Simulation summary

Formula & Case & Method & Remark & Result \\
\hline
wet-etch step cleaving the Ge-H bond of GeH$_2$(SiH$_3$)-H (SiGe cluster model) with F⁻ and NH$_4$⁺ in water & with 3 extra waters treated explicitly, 1 mol L⁻¹ preassembled etchant, direct pathway involving no adduct & DLPNO-CCSD(T)/CBS//B3LYP-D4 plus ωB97M-V/SMD solvation & this method missed its lab check; ωB97M-V's barriers for Ge and SiGe are far above those from measured etch rates & effective activation Gibbs energy at 25 °C (maximum rise above the lowest preceding minimum, reactants included) 156.8 kJ/mol; base-10 logarithm of the per-bond Eyring rate in s⁻¹ at 25 °C and a pre-associated etchant concentration of 1 mol L⁻¹ -14.7 \\
Si-Ge bond oxidation in an aqueous medium with H$_2$O$_2$ as the oxidizing agent (SiGe represented by a Si(GeH$_3$)(OH)$_2$-GeH$_3$ cluster) & 1 further explicit water, etchant at 1 mol/L, an alternative to the lowest path found, one-step oxidation & LC-ωPBE-D3(BJ)/SMD//B3LYP-D4 & this method missed its lab check; ωB97M-V's barriers for Ge and SiGe are far above those from measured etch rates & effective activation Gibbs energy at 25 °C (maximum rise above the lowest preceding minimum, reactants included) 146.1 kJ/mol \\
Si-Si bond-breaking attack of OH⁻(aq) on the SiH$_2$(SiH$_3$)-SiH$_3$ cluster model of silicon & 1 extra explicit H2O, 1 M etchant, associative mechanism & LC-ωPBE-D3(BJ)/SMD//B3LYP-D4 & this method missed its lab check; the vibrations don't confirm a saddle; with so few waters the barrier may be far off & effective activation Gibbs energy at 25 °C (maximum rise above the lowest preceding minimum, reactants included) 38.7 kJ/mol; log10 of the per-bond transition state theory rate in s⁻¹ at 25 °C in 1 M etchant 6.0 \\
etch reaction of SiH(SiH$_3$)(OH)-SiH$_3$ with NH$_4$⁺/F⁻ (silicon cluster model, Si-Si bond breaking, aqueous) & 3 additional explicit water molecules, 1 M preassociated etchant, alternative associative pathway, not the lowest path found & LC-ωPBE-D3(BJ)/SMD//B3LYP-D4 & this method missed its lab check & effective activation Gibbs energy at 25 °C (maximum rise above the lowest preceding minimum, reactants included) 85.0 kJ/mol \\
the aqueous cleavage of the Si-N bond of Si(OH)3-NHSi(NH2)3 (a cluster model of silicon nitride) by HF & 3 further explicit waters, etchant at 1 mol/L, associative path & PBE0-D3(BJ)/SMD//B3LYP-D4 & this method missed its lab check; ωB97M-V's Si-N barriers are far below those from measured etch rates & effective activation Gibbs energy at 25 °C (maximum rise above the lowest preceding minimum, reactants included) 56.9 kJ/mol; log10 of the per-bond transition state theory rate in s⁻¹ at 25 °C in 1 M etchant 2.8 \\
In–O bond cleavage in the indium silicate cluster model [In(OH)$_3$–OSi(OH)$_3$]⁻ by aqueous HF & pathway other than the lowest located, new ligand first coordinates at the metal center, 3 additional waters treated explicitly, 1 molar etchant & r²SCAN-D4/SMD//B3LYP-D4 & this method missed its lab check; the metal has fewer neighbors than in many solids, so may react far more easily than its film; the metal may hold too few waters; ωB97M-V's barriers on metals are below measured ones; forms with a further bridge, which can be much lower, were left out & effective activation Gibbs energy at 25 °C (maximum rise above the lowest preceding minimum, reactants included) 20.0 kJ/mol \\
neutral Si–N hydrolysis of Si(NH$_2$)$_3$-NH$_2$ (Si3N4 cluster model) in water & 1 further explicit water, in pure water, an alternative to the lowest path found, associative path & ωB97M-V/C-PCM//B3LYP-D4 & this method missed its lab check; ωB97M-V's Si-N barriers are far below those from measured etch rates & effective activation Gibbs energy at 25 °C (maximum rise above the lowest preceding minimum, reactants included) 100.1 kJ/mol \\
the aqueous cleavage of the Si-H bond of Si(SiH3)3-H (a cluster model of silicon) by OH⁻ & 1 further explicit water, etchant at 1 mol/L, an alternative to the lowest path found, associative path & ωB97M-V/C-PCM//B3LYP-D4 & this method missed its lab check; with so few waters the barrier may be far off & effective activation Gibbs energy at 25 °C (maximum rise above the lowest preceding minimum, reactants included) 46.6 kJ/mol \\
wet-etch step in which aqueous OH⁻ breaks the Ga-N bond of the GaN cluster model GaCl$_2$(H$_2$O)-NHGa(OH)$_2$(H$_2$O) & explicit solvation by 3 extra waters, 1 molar etchant, hydrolytic mechanism & r²SCAN-D4/SMD//B3LYP-D4 & this method missed its lab check; the metal has fewer neighbors than in many solids, so may react far more easily than its film; the metal may hold too few waters; ωB97M-V's barriers on metals are below measured ones; forms with a further bridge, which can be much lower, were left out & effective activation Gibbs energy at 25 °C (maximum rise above the lowest preceding minimum, reactants included) 58.0 kJ/mol; log10 of the per-bond transition state theory rate in s⁻¹ at 25 °C in 1 M etchant 2.6 \\
aqueous cleavage of the Ge-Ge bond of GeH3-GeH3 (a cluster model of germanium) by HF2⁻ with NH4⁺ & with 3 extra waters treated explicitly, 1 mol L⁻¹ preassembled etchant, direct pathway involving no adduct & LC-ωPBE-D3(BJ)/SMD//B3LYP-D4 & this method missed its lab check; ωB97M-V's barriers for Ge and SiGe are far above those from measured etch rates & effective activation Gibbs energy at 25 °C (maximum rise above the lowest preceding minimum, reactants included) 157.8 kJ/mol; base-10 logarithm of the per-bond Eyring rate in s⁻¹ at 25 °C and a pre-associated etchant concentration of 1 mol L⁻¹ -14.9 \\
wet-etch step cleaving the Si-H bond of SiH$_2$(GeH$_3$)-H (SiGe cluster model) with F⁻ and NH$_4$⁺ in water & microsolvated by 3 additional H2O, c(preassociated etchant) = 1 mol/L, associative path & ωB97M-V/C-PCM//B3LYP-D4 & this method missed its lab check & effective activation Gibbs energy at 25 °C (maximum rise above the lowest preceding minimum, reactants included) 96.1 kJ/mol; base-10 logarithm of the per-bond Eyring rate in s⁻¹ at 25 °C and a pre-associated etchant concentration of 1 mol L⁻¹ -4.0 \\
H$_3$PO$_4$-induced splitting of Si(OH)$_2$F-OSi(OH)$_3$ (SiO$_2$ model cluster) at its Si–O bond under aqueous conditions & microsolvated by 6 extra waters, 1 mol/L etchant, associative route & LC-ωPBE-D3(BJ)/SMD//B3LYP-D4 & this method missed its lab check & effective activation Gibbs energy at 25 °C (maximum rise above the lowest preceding minimum, reactants included) 56.8 kJ/mol; log10 of the per-bond transition state theory rate in s⁻¹ at 25 °C in 1 M etchant 2.8 \\
HF-induced splitting of Ge(OH)$_3$-OGe(OH)$_3$ (GeO$_2$ model cluster) at its Ge–O bond under aqueous conditions & 1 extra explicit H2O, 1 M etchant, associative mechanism & ωB97M-V/C-PCM//B3LYP-D4 & this method missed its lab check & effective activation Gibbs energy at 25 °C (maximum rise above the lowest preceding minimum, reactants included) 38.1 kJ/mol; log10 of the per-bond transition state theory rate in s⁻¹ at 25 °C in 1 M etchant 6.1 \\
hydrolysis of Ge(SiH$_3$)$_3$–SiH$_3$ (a cluster mimicking SiGe) at the Ge–Si bond promoted by H$_3$PO$_4$(aq) & direct mechanism with no adduct intermediate, 3 additional explicit waters, etchant concentration 1 mol/L & r²SCAN-D4/SMD//B3LYP-D4 & this method missed its lab check; ωB97M-V's barriers for Ge and SiGe are far above those from measured etch rates & effective activation Gibbs energy at 25 °C (maximum rise above the lowest preceding minimum, reactants included) 192.0 kJ/mol; log10 of the per-bond transition state theory rate in s⁻¹ at 25 °C in 1 M etchant -20.8 \\
HF-assisted oxidation of Si(OSiH$_3$)$_2$(SiH$_3$)-H at its Si-H bond by H$_2$O$_2$ in aqueous solution (Si native oxide cluster model) & +3 explicit H2O, [preassociated etchant] = 1 M, stepwise oxidation & LC-ωPBE-D3(BJ)/SMD//B3LYP-D4 & this method missed its lab check & effective activation Gibbs energy at 25 °C (maximum rise above the lowest preceding minimum, reactants included) 144.9 kJ/mol; base-10 logarithm of the per-bond Eyring rate in s⁻¹ at 25 °C and a pre-associated etchant concentration of 1 mol L⁻¹ -12.6 \\
reaction of HF$_2$⁻(aq) with the low-k SiOCH model cluster Si(OH)$_3$-CH$_3$ that cleaves the Si–C bond & 1 M etchant, 4 more waters treated explicitly, direct channel with no intermediate adduct, distinct from the lowest-lying path found & r²SCAN-D4/SMD//B3LYP-D4 & this method missed its lab check & effective activation Gibbs energy at 25 °C (maximum rise above the lowest preceding minimum, reactants included) 145.7 kJ/mol \\